Calculated properties

- Ni7Al (No. 225): OFR2 mean atomic volume 10.6 Å³ per atom
- CdMg3Se4 (I-42m): r²SCAN mean atomic volume 26.8 Å³ per atom